amorphous SiO₂ with 4.1 OH/nm², tetrakis(dimethylamido)hafnium adsorbed on a full inhibitor layer of bis(dimethylamino)dimethylsilane (bound by SiMe2(NMe2)2 + H* → SiC4H12N* + C2H7N; 2.1 per nm²), 1.45 nm² surface unit cell
functional: ωB97M-V//r2SCAN+rVV10
remark: not checked against measurements; one patch of a glass that a learned potential made; the slab has a lower form
molecular adsorption energy (negative if bound): -0.85 eV

bare Ru(0001) slab, tricarbonyl(1,3-cyclohexadiene)ruthenium adsorbed on a full inhibitor layer of acetylacetone (enol) (bound by Hacac → C5H7O2* + ½ H2; 2.5 per nm²), less one molecule per cell,, 1.57 nm² surface unit cell
functional: optB88-vdW//r2SCAN+rVV10
remark: not checked against measurements
molecular adsorption energy (negative if bound): -2.48 eV

bare Cu(111) slab, butanoic acid adsorbed, 0.88 nm² surface unit cell
functional: rev-vdW-DF2//r2SCAN+rVV10
remark: this method missed its lab check on desorption
molecular adsorption energy (negative if bound): -0.58 eV

wurtzite CoO(0001) with 5.7 bridging OH per nm² (a model of cobalt's native oxide), tetrakis(dimethylamido)hafnium adsorbed on a full inhibitor layer of acetylacetone (enol) (bound by Hacac + OH* → C5H7O2* + H2O; 2.8 per nm²), 1.40 nm² cell
functional: HSE06-D3(BJ)//r2SCAN+rVV10
remark: not checked against measurements
molecular adsorption energy (negative if bound): -0.70 eV

amorphous HfO2 with 6.7 OH per nm², tetrakis(dimethylamido)hafnium adsorbed on a full inhibitor layer of chlorotrimethylsilane (bound by SiMe3Cl + H* → SiC3H9* + HCl; 2.5 per nm²), less one molecule per cell,, 1.19 nm² cell
functional: rev-vdW-DF2//r2SCAN+rVV10
remark: not checked against measurements; one patch of a glass that a learned potential made
molecular adsorption energy (negative if bound): -0.92 eV

amorphous Al₂O₃ with 7.2 OH/nm², Mo(CO)6 adsorbed on a full inhibitor layer of methanethiol (bound by MeSH + OH* → CH3S* + H2O; 4.5 per nm²), less one molecule per cell,, 1.11 nm² surface unit cell
functional: rev-vdW-DF2//r2SCAN+rVV10
remark: not checked against measurements; includes a rearrangement of the surface; one patch of a glass that a learned potential made; the slab has a lower form
molecular adsorption energy (negative if bound): -0.55 eV

H/Si(100)-(2×1) at one H per dimer atom, (cyclopentadienyl)trimethoxohafnium adsorbed, 1.18 nm² surface unit cell
functional: optB88-vdW//r2SCAN+rVV10
remark: not checked against measurements
molecular adsorption energy (negative if bound): -0.72 eV

a-Si₃N₄ with 4.3 NH₂/nm² and 4.3 NH/nm², (cyclopentadienyl)tris(dimethylamido)hafnium adsorbed on a full inhibitor layer of 2,2,6,6-tetramethyl-3,5-heptanedione (enol) (bound by Hthd + NH2* → C11H19O2* + NH3; 1.7 per nm²), 1.16 nm² surface unit cell
functional: rev-vdW-DF2//r2SCAN+rVV10
remark: not checked against measurements; one patch of a glass that a learned potential made; the slab has a lower form
molecular adsorption energy (negative if bound): -0.67 eV

bare Mo(110) slab, tetrakis(dimethylamido)hafnium adsorbed, 1.12 nm² surface unit cell
functional: RPBE//r2SCAN+rVV10
remark: not checked against measurements
molecular adsorption energy (negative if bound): -0.08 eV

bare W(110) slab, tetrakis(dimethylamido)hafnium adsorbed on a full inhibitor layer of 2,2,6,6-tetramethyl-3,5-heptanedione (enol) (bound by Hthd → C11H19O2* + ½ H2; 1.3 per nm²), less one molecule per cell,, 1.48 nm² surface unit cell
functional: rev-vdW-DF2//r2SCAN+rVV10
remark: not checked against measurements
molecular adsorption energy (negative if bound): -2.72 eV

pristine (100) surface of TiN, MoCl5 adsorbed on a full inhibitor layer of 1,2,4-triazole (bound by triazole → C2H2N3* + ½ H2; 5.6 per nm²), less one molecule per cell,, 1.78 nm² surface unit cell
functional: rev-vdW-DF2//r2SCAN+rVV10
remark: not checked against measurements
molecular adsorption energy (negative if bound): -1.34 eV

Cu₂O(100) with 5.6×10¹⁴ cm⁻² bridging OH (copper native oxide model), isopropoxodimethylaluminium adsorbed, 1.43 nm² surface unit cell
functional: optB88-vdW//r2SCAN+rVV10
remark: not checked against measurements; includes a rearrangement of the surface
molecular adsorption energy (negative if bound): -1.73 eV

amorphous TiO₂ with 4.1 OH/nm², tetrakis(dimethylamido)titanium adsorbed on a full inhibitor layer of butanethiol (bound by BuSH + OH* → C4H9S* + H2O; 2.7 per nm²), less one molecule per cell,, 1.46 nm² surface unit cell
functional: optB88-vdW//r2SCAN+rVV10
remark: not checked against measurements; one patch of a glass that a learned potential made
molecular adsorption energy (negative if bound): -1.69 eV

hydroxylated monoclinic ZrO₂ (-111) surface with a bridging OH density of 4.5 nm⁻², MoCl5 adsorbed on a full inhibitor layer of aniline (bound by aniline + OH* → C6H6N* + H2O; 2.3 per nm²), 1.33 nm² surface unit cell
functional: rev-vdW-DF2//r2SCAN+rVV10
remark: not checked against measurements
molecular adsorption energy (negative if bound): -1.50 eV

OH-functionalized 4H-SiC(0001) with one group on each top-layer Si atom, (dimethylamino)trimethylsilane adsorbed, 0.98 nm² surface unit cell
functional: ωB97M-V//r2SCAN+rVV10
remark: not checked against measurements; on the hexagonally stacked one of this polytype's two terraces
molecular adsorption energy (negative if bound): -0.68 eV

bare (001) face of TiSi₂ in the C54 structure (Strukturbericht notation), HfCl4 adsorbed on a full inhibitor layer of trimethoxy(propyl)silane (bound by Si(nPr)(OMe)3 → SiC5H13O2* + CH3O*; 1.3 per nm²), 1.57 nm² surface unit cell
functional: optB88-vdW//r2SCAN+rVV10
remark: not checked against measurements; the slab has a lower form
molecular adsorption energy (negative if bound): -1.40 eV